Computed values

At the r2SCAN+rVV10 on r2SCAN geometries level, an added Mn atom in a-Si$_{2}$N$_{2}$O (Fermi level at mid-gap) (remark: not checked against measurements; a learned potential made the glass; no lower charge was tried; the guest binds to a flaw of the glass in some cells) shows a most stable charge state of 0.00 e.
At the DFT-r2SCAN level, CuBe (#221) (in tension along [110], other stresses relaxed) shows a transverse strain (perpendicular to the load and to [001], at 1% tensile strain) of 0.2 %, a transverse strain (perpendicular to the load and to [001], at 2.5% tensile strain) of 0.5 % and a transverse strain (perpendicular to the load and to [001], at 5% tensile strain) of 1.0 %.
According to HSE06 on r2SCAN geometries, a Ga atom (bonded to 4 O; 3.79 Å from the defect) at an O vacancy holding one H (charge +1; as H on metal; the missing O was bonded to 3 Ga; nearest metals Ga at 1.6 Å, Ga at 2.0 Å, Ga at 3.0 Å, Ga at 3.1 Å and Zn at 3.3 Å) in amorphous oxide of Ga and Zn in the atomic ratio 5:1 (remark: such values missed their lab check; a learned potential made the glass; includes a lasting rearrangement of the glass) has a quadrupole coupling C_Q of ⁷¹Ga of 23.6 MHz.
According to harmonic transition-state theory on r2SCAN+rVV10//rev-vdW-DF2, the splitting of surface-bound MoI$_{4}$ into adsorbed MoI$_{3}$ and one iodine adatom on the silicon-terminated (112) face of tetragonal MoSi$_{2}$ precovered with 19.4 molybdenum atoms per square nanometer (1.24 nm² cell) (remark: the same calculation in rev-vdW-DF2 missed its lab check on clean surfaces' barriers; the surface itself rearranges; the layer rearranges into a lower form than its reference; an adsorbed state may be short-lived; it may split as it lands; the barrier may be too high, as the path starts above the reactants' lowest state; only an estimate, as no saddle converged; may be too fast, as any rise to the separated fragments isn't counted; further bonds break past the saddle) has a log10 of the forward rate constant in s⁻¹ (200 °C) of 8.4, a log10 of the forward rate constant in s⁻¹ (300 °C) of 9.2 and a log10 of the forward rate constant in s⁻¹ (400 °C) of 9.7.
According to r2SCAN+rVV10, the reaction Si-O + HF → Si-F + H-O of one molecule with one Si-O bond in a-Na$_{2}$Si$_{2}$O$_{5}$ (at one 1.61 Å bond picked as typical, with the attacked Si bonded to 4 O, and the leaving O to 2 Si at an angle of 162° to the bond) (remark: this method missed its lab check on reaction energies; a learned potential made the glass; other bonds change too; the search is unsure in glasses with a metal) has a reaction energy (from the free gas and the empty glass, negative if favourable) of -0.24 eV.
At the DFT-r2SCAN level, an O atom (bonded to 3 Ga; 2.69 Å from the defect) (the higher in shift of 2 such) at an O vacancy holding one H (charge +1; as H on metal; the missing O was bonded to 3 Ga; nearest metals Ga at 2.0 Å, Ga at 2.0 Å, Ga at 2.2 Å, Ga at 3.1 Å and Ga at 3.3 Å) in amorphous Ga$_{2}$O$_{3}$ (remark: not checked against measurements; a learned potential made the glass; without the cell's charged background, about 0.2 eV higher per unit of positive charge; with the core hole its sign may differ) shows an initial-state O 1s binding-energy shift (relative to its element's mean in the defect-free film) of 0.77 eV and an initial-state O 1s binding-energy shift (relative to the same atom without the defect) of 0.52 eV.
At the optB86b-vdW on r2SCAN geometries level, Sc at a substitutional site in titanium (#194) (remark: not checked against measurements) shows a solution energy (against bulk Sc) of 0.23 eV.
According to HSE06 on r2SCAN geometries, an In atom (with a share of the trapped electrons; neighbours O at 2.07, 2.26 and 2.28 Å; nearest metal In at 2.93 Å; 2.61 Å from the defect) at interstitial H (charge -1; as a hydroxyl; nearest metals In at 2.6 Å, In at 2.6 Å, In at 2.7 Å, Zn at 2.9 Å and In at 2.9 Å) in amorphous oxide of In and Zn in the atomic ratio 5:1 (remark: such values missed their lab check, which had only other elements; a learned potential made the glass; it may ionize in a larger cell; metals trap two of the electrons, and in HSE06 such forms are almost never as stable as charge +1; includes a lasting rearrangement of the glass) has a quadrupole coupling C_Q of ¹¹⁵In of -449 MHz and a field-gradient asymmetry η of 0.55.
At the r2SCAN+rVV10 level, the band of the bend of SiH bonded to three Si (2 modes per cell) at the reacting site after the step SnH4(g) → SnH3* + H* (at neighbouring atoms of two dimers in one row (bare Si and bare Ge)) on clean, 2×1-reconstructed (001) face of silicon (2.4 nm² cell) (remark: not checked against measurements; the product may have lower forms) shows an infrared intensity (per cell, field normal to the surface) of 0.2 km/mol.
According to HSE06-D3(BJ)//r2SCAN+rVV10, the reaction Zr(dmae)2* + 2 F* → Zr vacancy + ZrF2(dmae)2(g) (dmae = 2-dimethylaminoethoxide) at a top Zr atom (originally bonded to 6 F; already out on the surface, 6.4 Å from its lattice site) on fluorinated m-ZrO$_{2}$(-111) with 18.0 F/nm² (in a rebuilt form of the surface, 1.33 nm² cell) (remark: not checked against measurements; includes a rearrangement of the surface; the surface has many rebuilt forms, and lower ones may exist; the surface is metastable, as it has a lower form) has a desorption energy of the etch product of 3.99 eV.
At the DFT-r2SCAN level, anatase TiO$_{2}$ (I41/amd) with Si/(Si+Ti) = 1.56% (4.6×10²⁰ cm⁻³) (periodic array of neutral dopants, at the undoped r2SCAN lattice, no spin-orbit coupling) (remark: not checked against measurements) shows a shift of the valence band edge on doping (aligned at the host's cores) of 0.013 eV, a spectral weight kept by the valence band edge of 98 %, a share of the valence band edge on Si of 0.0 %, a shift of the conduction band edge on doping (aligned at the host's cores) of 0.021 eV, a spectral weight kept by the conduction band edge of 98 % and a share of the conduction band edge on Si of 0.0 %.
At the DD-r2SCAN level, substitutional vanadium on the Si site neighboring substitutional S on the C site in 4H-silicon carbide (in its lowest form at each charge) (remark: not checked against measurements) shows a lowest principal value of the elastic dipole (positive if it expands the crystal) (charge 0) of 9.8 eV, a middle principal value of the elastic dipole (positive if it expands the crystal) (charge 0) of 27.0 eV and a highest principal value of the elastic dipole (positive if it expands the crystal) (charge 0) of 27.9 eV.
At the transition-state theory with Eckart tunneling on ωB97M-V//ωB97X-D3(BJ) level, the exchange reaction MoHCl$_{3}$(g) + SiH$_{4}$(g) → MoH$_{2}$Cl$_{2}$(g) + SiH$_{3}$Cl(g) (remark: not checked against measurements) shows a log10 of the reaction probability per collision (100 °C, high-pressure limit) of -16.7, a log10 of the reaction probability per collision (200 °C, high-pressure limit) of -13.9, a log10 of the reaction probability per collision (300 °C, high-pressure limit) of -12.1 and a log10 of the reaction probability per collision (400 °C, high-pressure limit) of -10.9.
At the DFT-r2SCAN level, an O atom (bonded to 1 In and 2 Zn; 3.26 Å from the defect) at an O vacancy with one H 4.1 Å away (charge -1; as H on metal; the missing O was bonded to 2 In and 2 Zn; the metals nearest to the vacant site are Zn at 1.6 Å, In at 1.8 Å, In at 2.5 Å, In at 3.1 Å and Zn at 3.3 Å) in amorphous oxide of In and Zn in the atomic ratio 1:1 (remark: such values missed their lab check; a learned potential made the glass; metals trap two of the electrons, and in HSE06 such forms are almost never as stable as charge +1) shows a quadrupole coupling C_Q of ¹⁷O of 4.88 MHz and a field-gradient asymmetry η of 0.11.
According to r2SCAN+rVV10 on rescaled PBEsol geometries, the [11-2]-oriented open step on the nitrogen-terminated (111) face of titanium nitride (#225) (unreconstructed, one layer high, from the vicinal (243) surface with terraces 8.9 Å wide, lowest-energy edge termination in PBEsol at midway chemical potentials, whose least coordinated atom is N with 3 neighbours, with 1 fewer N atom per period than the crystal and its terraces would have) (remark: this method missed its lab check; the unreconstructed terrace may be unstable against steps) has a step formation energy per period (chemical potentials midway between the pure elements' limits) of -1110 meV, a step formation energy per length (chemical potentials midway between the pure elements' limits) of -214.1 meV/Å, a step formation energy per period (Ti-rich, at pure Ti's chemical potential) of -3156 meV and a step formation energy per period (N-rich, at pure N's chemical potential) of 935 meV.
At the CCSD(T)//ωB97X-D3(BJ) level, the gas-phase dissociative ionization e⁻ + HfH(NMe2) → HfH + NMe2⁺ (rearranged) + 2 e⁻ (remark: not checked against measurements; the spin-orbit correction may lower a closed shell slightly too much) shows a thermochemical threshold energy at 0 K of 9.90 eV.